First-principles data

Within r²SCAN, Al$_{20}$AsN$_{19}$ (space group Pm) is found to have an enthalpy of formation of -1.49 eV/atom. Within r²SCAN, V6N5 (space group Cmmm) is found to have an enthalpy of formation of -1.17 eV/atom. corundum-type divanadium trioxide (space group R$\bar{3}$c) was studied in r2SCANh, where its enthalpy of formation equals -2.84 eV/atom. As measured, it has a formation enthalpy of -1218.8 kJ/mol (hexagonal, 298 K). Within r²SCAN, mercury scandium selenide (HgSc2Se4) (space group Fd-3m, cubic) is found to have an enthalpy of formation of -1.48 eV/atom. Within HSE06, Ba2As2O7 (space group Pnma) is found to have an enthalpy of formation of -2.16 eV/atom. Within HSE06, NaAg$_2$Mg$_2$Ga$_3$S$_8$ (space group P$\bar{4}$) is found to have an enthalpy of formation of -0.97 eV/atom. Fe$_3$Pt (space group P6$_3$/mmc) was studied in r²SCAN, where its enthalpy of formation equals -0.12 eV/atom. Within r²SCAN, AlGe$_8$ (space group C2/m) is found to have an enthalpy of formation of 0.04 eV/atom.